Simulation summary

With DFT-LDA, we obtain for SnRbCsBr6 [F-43m] (remark: doubtful: it includes the strain energy of another functional's geometry) a mixing enthalpy with respect to Fm-3m Rb2SnBr6 and Fm-3m Cs2SnBr6 of 0.895 meV per atom.